Q: What does r2SCAN give for D03 Fe₃Ga(111) surface (terminated by half a layer of Fe, with Fe and Ga beneath)?
A: The outer atoms move out from slab middle (Fe) is -0.23 Å.

Q: What does r2SCAN give for MgAlBO₄(121) surface (space group Pnma, No. 62) (terminated by O (out of Mg₂BO₃), with half a layer of O, 3 O, Mg₂BO₂ (out of Mg₂BO₃) and Al₄B₂O₂ beneath)?
A: The outer atoms move out from slab middle (O) is -2.19 Å.